{"compound": "FeTiSbO6", "space_group": "P42nm", "method": "DFT-HSE06", "computed minimum vertical gap between the valence and conduction bands [eV]": 3.15, "bandgap calculated with spin–orbit coupling (SOC) [eV]": 3.15}
{"compound": "BaCu2S2", "space_group": "P-3m1", "method": "DFT-HSE06", "computed minimum vertical gap between the valence and conduction bands [eV]": 1.97, "bandgap calculated with spin–orbit coupling (SOC) [eV]": 1.83, "measured": "BaCu2S2 (α, Pnma): band gap = 2.3 eV"}
{"compound": "Ag2Ba2Se5U", "space_group": "C2/m, #12", "method": "DFT-HSE06", "computed minimum vertical gap between the valence and conduction bands [eV]": 2.13}
{"compound": "Zn3In2O6", "space_group": "P21/m", "method": "DFT-r2SCAN", "computed minimum vertical gap between the valence and conduction bands [eV]": 1.21, "measured": "Zn3In2O6 (lamellar, wurtzite-type ZnO slabs interspersed with InO3 lamella, R-3m): band gap = 2.6 eV"}
{"compound": "DyErO2Te", "space_group": "P21/m, #11", "method": "DFT-HSE06", "remark": "4f levels left out", "computed minimum vertical gap between the valence and conduction bands [eV]": 3.18, "bandgap calculated with spin–orbit coupling (SOC) [eV]": 2.49, "computed minimum direct band gap with spin-orbit coupling [eV]": 3.09}
{"compound": "CoCO3", "space_group": "R-3c", "method": "DFT-HSE06", "computed minimum vertical gap between the valence and conduction bands [eV]": 4.73}
{"compound": "Fr4S4V", "space_group": "P42/nmc, #137", "method": "DFT-HSE06", "computed minimum vertical gap between the valence and conduction bands [eV]": 2.01}
{"compound": "ordered Sn0.25Ge0.5Si0.25", "space_group": "I-42d, #122", "method": "GW (G0W0@r2SCAN)", "computed minimum vertical gap between the valence and conduction bands [eV]": 1.13, "quasiparticle residue at the top of the valence band": 0.77, "Z_CBM": 0.77, "bandgap calculated with spin–orbit coupling (SOC) [eV]": 0.93, "computed minimum direct band gap with spin-orbit coupling [eV]": 1.04}